Simulation summary

| formula | space group | case | method | remark | result |
|---|---|---|---|---|---|
| HfN₆Nb₅ | #155 | - | DFT-LDA | - | density of states within about 0.4 eV of the Fermi energy 0.273 states/eV per atom |
| ferberite (FeO₄W) | - | ↑↓↑↓ spin stacking of (001) planes | GGA-PBE | doubtful | density of states within about 0.4 eV of the Fermi energy 0.543 states/eV per atom; relative energy vs. the run started from ferromagnetic order 72.31 meV per Fe atom |
| Pb3Ga8 | Immm | - | r²SCAN+rVV10 | - | density of states within about 0.4 eV of the Fermi energy 0.351 states/eV per atom |
| MgO₈Pt₆Sr | #200 | - | TPSS | doubtful | density of states within about 0.4 eV of the Fermi energy 0.222 states/eV per atom |
| HfTi3Si4 | Pmn21 | - | DFT-LDA | doubtful: the average over energy may be far from the value at the Fermi level itself, and can even change the other way | density of states within about 0.4 eV of the Fermi energy 0.361 states/eV per atom |
| Hg₂Sb₂Te₅ | #156 | P3m1 configuration, 29% heteroatomic pairs | PBE+D3(BJ) | - | density of states within about 0.4 eV of the Fermi energy 0.405 states/eV per atom |
| NbO₄V | #47 | ↑↓↑↓ spin stacking of (001) planes | GGA-PBE | - | density of states within about 0.4 eV of the Fermi energy 0.626 states/eV per atom; spin polarization near E_F 2.81 %; largest local spin magnetic moment μ_spin 1.543 μB; total energy referenced to the ferromagnetically initialised calculation 98.27 meV per V atom |
| MoNbO₄ | #12 | biaxially strained by -2.4% in the (010) plane | DFT-LDA | - | density of states within about 0.4 eV of the Fermi energy 0.254 states/eV per atom |
| C₅Nb₂Si₄ | #166 | - | r²SCAN+SOC | - | density of states within about 0.4 eV of the Fermi energy 0.197 states/eV per atom |
| Nb2WMoS8 | Pmm2 | +2% biaxial strain in the (010) plane, other dimensions held | optB88-vdW | - | density of states within about 0.4 eV of the Fermi energy 0.422 states/eV per atom |
| NbNiSi | P4/nmm | - | r²SCAN | - | density of states within about 0.4 eV of the Fermi energy 0.675 states/eV per atom |
| FeMn₂Ni₁₂Pd | #47 | - | PW91 | - | density of states within about 0.4 eV of the Fermi energy 1.128 states/eV per atom; spin polarization near E_F -25.00 %; largest local spin magnetic moment μ_spin 3.095 μB |
| CuRh2O4 | Fd-3m | - | PW91+U | doubtful: the average over energy may be far from the value at the Fermi level itself, and can even change the other way | density of states within about 0.4 eV of the Fermi energy 0.635 states/eV per atom; spin polarization near E_F -30.05 % |
| N₈Nb₃Ti₄Zr | #160 | under uniaxial strain of +3% in the [0001] direction | r²SCAN | - | density of states within about 0.4 eV of the Fermi energy 0.411 states/eV per atom; elastic strain energy 9.650 meV atom⁻¹; axial stress under uniaxial loading (tensile positive) 9.880 GPa |
| CrO₄W | #65 | - | GGA-PBEsol | doubtful: the cell's symmetry or starting geometry may have kept it from a lower structure | density of states within about 0.4 eV of the Fermi energy 0.195 states/eV per atom; largest local spin magnetic moment μ_spin 2.593 μB |
| LaAl3C3 | P63/mmc | - | PW91 | - | density of states within about 0.4 eV of the Fermi energy 0.166 states/eV per atom |